First-principles data

| Crystal | Space group | Case | Method | Result |
|---|---|---|---|---|
| TaWSe4 | P-6m2, no. 187 | (0001) in-plane biaxial strain of +1.5% | PBE+D3(BJ) | DOS within ~0.2 eV of EF 0.421 states/eV per atom; E_strained − E_unstrained 5.840 meV atom⁻¹; mean biaxial stress (tension positive) 3.136 GPa |
| Cu3CoN | R3m, no. 160 | - | DFT-PBE | DOS within ~0.2 eV of EF 0.712 states/eV per atom; degree of spin polarisation around EF -18.69 %; maximum atom-resolved spin moment 0.484 Bohr magnetons |